Computed values

Q: What does r2SCAN+rVV10 give for KGdGeS4 [P21]?
A: The hole mass (along b) is 0.32 m_e, the hole mass (at 6° from a) is 3.9 m_e and the hole mass (at 6° from the normal to the ab plane) is 16 m_e.

Task: estimate the r2SCAN+rVV10 result for CsCeS2 [R-3m].
Answer: hole mass (in the ab plane) 25 m_e

Task: estimate the r2SCAN+rVV10 result for BaCdS2 [Pnma].
Answer: hole mass (along a) 0.38 m_e, hole mass (along c) 4.4 m_e and hole mass (along b) 4.7 m_e

Task: estimate the r2SCAN+rVV10 result for AcIF2 [P-3m1].
Answer: hole mass (in the ab plane) 1.3 m_e